Computed values

At the PBEsol ΔSCF on r2SCAN+rVV10 geometries level, a C atom (bonded to 3 H and C; one of 3 alike) of intact adsorbed Al(OEt)3 on α-cristobalite SiO2(101) with 4.9 single silanols per nm² (coverage 0.61 per nm²) (remark: not checked against measurements) shows a core-level C 1s binding-energy shift (relative to C bonded to 3 H and C in gaseous Al(OEt)3) of -0.46 eV. At the PBEsol ΔSCF on r2SCAN+rVV10 geometries level, a C atom (bonded to H and 2 O) of intact adsorbed HCOOH on chlorinated monoclinic HfO2(-111), with 2.3 terminal Cl and 6.9 bridging Cl per nm² (coverage 0.76 per nm²) (remark: not checked against measurements; less sure, as electrons probably drifted into a level that the hole pulls down) shows a C 1s core-level shift relative to C bonded to H and 2 O in gas-phase HCOOH of -0.51 eV. At the r2SCAN ΔSCF on r2SCAN+rVV10 geometries level, a C atom (in C2H6N; bonded to 3 H and N; C-N 1.45 Å) of the adsorbed product of the step Ta(NMe2)5 → Ta(NMe2)4* + NMe2* on clean Ru(0001) (coverage 0.99 per nm²) (remark: not checked against measurements; the product may have lower forms) shows a C 1s XPS chemical shift vs. C bonded to 3 H and N in gas-phase Ta[N(CH3)2]5 (adsorbate-free surface work function added) of 0.12 eV. At the PBEsol ΔSCF on r2SCAN+rVV10 geometries level, a C atom (in C3H9Si; bonded to 3 H and Si; one of 3 alike) of reacted SiMe3Cl (split into C3H10OSi (with OH from the slab, with no bond to the surface) and Cl (on Zn)) on hydroxylated wurtzite ZnO(10-10), with 3.0 terminal OH, 3.0 bridging OH and 3.0 H2O per nm² (coverage 0.75 per nm²) (remark: not checked against measurements; other products may be lower) shows a shift of the carbon 1s binding energy from that of carbon bonded to 3 H and one Si in trimethylsilyl chloride vapour of -1.38 eV. At the HSE06 ΔSCF on r2SCAN+rVV10 geometries level, a C atom (in a molecule with no bond to the surface; bonded to 2 H, C and Ru; one of 2 alike) of intact adsorbed (2,4-dimethylpentadienyl)(ethylcyclopentadienyl)ruthenium on (0001) surface of β-Si₃N₄ with NH₂ and NH coverages of 6.0 and 6.0 nm⁻² (coverage 0.67 per nm²) (remark: not checked against measurements) shows a core-level C 1s binding-energy shift (relative to C bonded to 2 H, C and Ru in gaseous Ru(EtCp)(dmpd)) of -0.68 eV. According to PBEsol ΔSCF on r2SCAN+rVV10 geometries, a C atom (bonded to 3 H and Ga, and to Zr of the surface) of intact adsorbed GaMe3 on bare, unpassivated (1̄11) surface of the monoclinic polymorph of ZrO₂ (coverage 0.75 per nm²) (remark: not checked against measurements) has a ΔBE(C 1s) vs. C bonded to 3 H and Ga in GaMe3(g) of -1.06 eV. At the PBEsol ΔSCF on r2SCAN+rVV10 geometries level, a C atom (bonded to 3 H and O; one of 4 alike) of intact adsorbed Zr(OMe)4 on hydroxylated α-Al₂O₃(0001) surface with 15.3 bridging OH groups per nm² (coverage 0.73 per nm²) (remark: not checked against measurements) shows a core-level C 1s binding-energy shift (relative to C bonded to 3 H and O in gaseous Zr(OMe)4) of -1.76 eV. At the PBEsol ΔSCF on r2SCAN+rVV10 geometries level, a C atom (in C2H6Al; bonded to 3 H and Al, and to Ir of the surface) of the adsorbed product of the step AlHMe2 → AlMe2* + H* on clean Ir(111) (coverage 0.98 per nm²) (remark: not checked against measurements; the product may have lower forms) shows a core-level C 1s binding-energy shift (relative to C bonded to 3 H and Al in gaseous AlHMe2, after adding the adsorbate-free surface's work function) of -0.41 eV.